[PW6B95-D3(BJ)//ωB97X-D3(BJ)] the gas-phase protolysis CoCp2 + HCl → CoCpCl + CpH (remark: the same calculation in ωB97M-V missed its lab check on activation energies; a lower saddle may exist): H(TS) − H(separated reactants) at 298 K on the doublet (S = 1/2) surface = 99.3 kJ mol⁻¹
[PBE0-D3(BJ)] the gas-phase reaction SiMe(OMe)3 + H2O → Si(OH)(OMe)3 + CH4 (remark: not checked against measurements; the barrier from the reactants' complex may be much higher): enthalpy of activation at 298 K (one step, relative to separated reactants) = 156.7 kJ mol⁻¹, activation entropy at 298 K and 1 bar for a single step, relative to separated reactants = -181 J/(mol K)
[r2SCAN-D4//PBE0-D3(BJ)] gas-phase reaction GeCl3(O2CH) → GeHCl3 + CO2 (remark: not checked against measurements): one-step enthalpy of the transition state relative to the reactants at 298 K = 176.0 kJ mol⁻¹
[PBE0-D3(BJ)] gas-phase reaction InMe2(iBu) → InHMe2 + Me2C=CH2 (remark: not checked against measurements): one-step enthalpy of the transition state relative to the reactants at 298 K = 128.5 kJ mol⁻¹, one-step activation entropy at 298 K and 1 bar = -21 J/(mol K)
[ωB97M-V//PBE0-D3(BJ)] gas-phase reaction BMe2(NEtMe) → BHMe2 + MeN=CHMe (remark: not checked against measurements): one-step enthalpy of the transition state relative to the reactants at 298 K = 228.9 kJ mol⁻¹, GTS − G_reactants at 298 K and 1 bar, single step = 233 kJ mol⁻¹, GTS − G_reactants at 500 K and 1 bar, single step = 234 kJ mol⁻¹, GTS − G_reactants at 700 K and 1 bar, single step = 235 kJ mol⁻¹
[r2SCAN-D4//ωB97X-D3(BJ) (ωB97X-V for some structures)] gas-phase oxidative addition MoCp(CO)(NO) + HCl → MoHCpCl(CO)(NO) (remark: the same calculation in ωB97M-V missed its lab check on activation energies): ΔH‡(298 K) relative to separated reactants on the singlet surface = -70.7 kJ mol⁻¹
[ωB97M(2)//PBE0-D3(BJ)] the gas-phase reaction WH6 + NH3 → WH5(NH2) + H2 (remark: not checked against measurements; the reactants first form a complex; the barrier from the reactants' complex may be much higher): enthalpy of activation at 298 K (one step, relative to separated reactants) = -10.0 kJ mol⁻¹
[CCSD(T)//PBE0-D3(BJ)] gas-phase reaction GaH2Et → GaH + C2H6 (remark: not checked against measurements): one-step enthalpy of the transition state relative to the reactants at 298 K = 221.4 kJ mol⁻¹
[PW6B95-D3(BJ)//ωB97X-D3(BJ)] gas-phase reaction WF6 + Si(OH)(NH2)3 → W(OSi(NH2)3)F5 + HF, second reactant: a molecular model of a silanol on nitride; surface modeled: silicon nitride (remark: not checked against measurements): ΔH‡(298 K) relative to separated reactants on the singlet surface = 40.4 kJ mol⁻¹
[r2SCAN-D4//PBE0-D3(BJ)] gas-phase reaction Ba(iPr-amd)2 + H2O → Ba(OH)(iPr-amd) + HiPr-amd, iPr-amd: N,N'-diisopropylacetamidinato (remark: not checked against measurements; the saddle lies below the separated products; the reactants first form a complex; the barrier from the reactants' complex may be much higher): enthalpy of activation at 298 K (one step, relative to separated reactants) = -78.7 kJ mol⁻¹
[r2SCAN-D4//ωB97X-D3(BJ)] gas-phase reaction MoOCl4 + Si(NH2)(OSiH3)3 → MoO(NH2)Cl3 + SiCl(OSiH3)3, second reactant: a molecular model of an amino group on oxide; surface modeled: silicon oxynitride (remark: not checked against measurements): ΔH‡(298 K) relative to separated reactants on the singlet surface = 23.0 kJ mol⁻¹
[r2SCAN-D4//PBE0-D3(BJ)] gas-phase reaction SiH2(NEt2)2 → SiH3(NEt2) + EtN=CHMe (remark: not checked against measurements): one-step enthalpy of the transition state relative to the reactants at 298 K = 276.9 kJ mol⁻¹
[ωB97M(2)//PBE0-D3(BJ)] gas-phase reaction SbH2(nPr) → SbH3 + propene (remark: not checked against measurements): one-step enthalpy of the transition state relative to the reactants at 298 K = 253.0 kJ mol⁻¹
[r2SCAN-D4//PBE0-D3(BJ)] the gas-phase reaction W(OMe)5 → WH(OMe)4 + HCHO (remark: not checked against measurements; the saddle lies below the separated products; the functionals disagree widely): one-step enthalpy of the transition state relative to the reactants at 298 K = 146.8 kJ mol⁻¹
[PBE0-D3(BJ)//ωB97X-D3(BJ) (ωB97X-V for some structures)] gas-phase reaction of Mo(CO)5 with SiH2Cl2 giving the oxidative-addition product MoH(SiHCl2)(CO)5 (remark: the same calculation in ωB97M-V missed its lab check on activation energies): ΔH‡(298 K) relative to separated reactants on the singlet surface = -74.0 kJ mol⁻¹
[ωB97M-V//ωB97X-D3(BJ)] gas-phase oxidative addition Pt(CH3)2(cod) + SiH2Cl2 → PtH(SiHCl2)(CH3)2(cod), cod: 1,5-cyclooctadiene (remark: this method missed its lab check on activation energies): ΔH‡(298 K) relative to separated reactants on the singlet surface = 44.3 kJ mol⁻¹